[r²SCAN+U] CrTl3O4 in P21, no. 4: ΔE_f = -1.3 eV/atom
[DFT-r2SCAN] CoMnCaB6 in Imm2, no. 44: ΔE_f = -0.4 eV/atom
[DFT-r2SCAN] CeSr2F8 in I-42m, no. 121: ΔE_f = -4.1 eV/atom
[r²SCAN+U] MnAsO4 in C2/c, no. 15: ΔE_f = -1.7 eV/atom
[r²SCAN+rVV10] MgTh2C2Cl2 in R-3m, no. 166: ΔE_f = -1.1 eV/atom
[r²SCAN+U] Fe2Ba3O6 in I4/mmm, no. 139: ΔE_f = -2.5 eV/atom
[r²SCAN+D4] BPH3F5 in P1, no. 1: ΔE_f = -1.9 eV/atom
[r²SCAN+rVV10] Mg3PoSe2 in I-4m2, no. 119: ΔE_f = -1.2 eV/atom
[r²SCAN+rVV10] GaTlF4 in I4/mcm, no. 140: ΔE_f = -2.7 eV/atom
[r²SCAN+rVV10] PdSeS in C2/m: ΔE_f = -0.3 eV/atom
[DFT-r2SCAN] BeK4Sb2 in R-3m, no. 166: ΔE_f = -0.5 eV/atom
[PBE+U] Mn2F5 in C2/m, no. 12: ΔE_f = -2.9 eV/atom
[DFT-PBE] CoP in Pnma: ΔE_f = -0.6 eV/atom; vs lab value: formation enthalpy -30 kcal/mol (orthorhombic, 298 K)
[DFT-r2SCAN] Pt3FeY2 in R-3m, no. 166: ΔE_f = -1.0 eV/atom
[DFT-r2SCAN] KLiF2 in Pna21: ΔE_f = -3.0 eV/atom
[DFT-r2SCAN] LiPd in Cmmm: ΔE_f = -0.4 eV/atom
[DFT-HSE06] Lu3O4F in R-3m, no. 166: ΔE_f = -3.6 eV/atom
[DFT-PBEsol] SnMo6S8 in R-3: ΔE_f = -0.7 eV/atom
[r²SCAN+U] CoLiF4 in Cc, no. 9: ΔE_f = -2.5 eV/atom
[r²SCAN+rVV10] Bi2TeCl in R-3m, no. 166: ΔE_f = -0.5 eV/atom
[DFT-PBE] tetragonal Mo5Si3 in I4/mcm: ΔE_f = -0.4 eV/atom; vs lab value: formation enthalpy -285 kJ/mol (298 K)
[r²SCAN+D4] Ag2Se in Pbcm: ΔE_f = -0.1 eV/atom; vs lab value: Ag2Se (P212121): formation enthalpy -38 kJ/mol (298 K)
[DFT-PBE] Cs3TeI in Pnma, no. 62: ΔE_f = -1.2 eV/atom
[r²SCAN+U+rVV10] Co2O3 in C2/m, no. 12: ΔE_f = -1.1 eV/atom
[DFT-r2SCAN] Au3Rb3Sb2 in R-3m, no. 166: ΔE_f = -0.6 eV/atom
[DFT-r2SCAN] Na3CdO5P in Pna21, no. 33: ΔE_f = -2.1 eV/atom
[DFT-HSE06] KAsF6 in P-31c, no. 163: ΔE_f = -2.5 eV/atom
[r²SCAN+D4] CuCO2F in I-42m, no. 121: ΔE_f = -1.2 eV/atom
[r²SCAN+rVV10] LiH2AsO4 in P1, no. 1: ΔE_f = -1.5 eV/atom
[DFT-PBEsol] Mn2VH2 in P-3m1, no. 164: ΔE_f = -0.1 eV/atom
[optB86b-vdW] Sb4Se3SI4 in Pm, no. 6: ΔE_f = -0.3 eV/atom
[r²SCAN+D3] Cu2SiSe3 in Cc, no. 9: ΔE_f = -0.3 eV/atom